DFT results

| Crystal | Symmetry | System | Theory | Electronic density of states near the Fermi level (within about 0.4 eV) [states/eV per atom] |
|---|---|---|---|---|
| YNi$_{2}$GeP | #107 | neutral V$_{\mathrm{Ge}}$, 25-atom cell | v2-sregTM | 0.607 |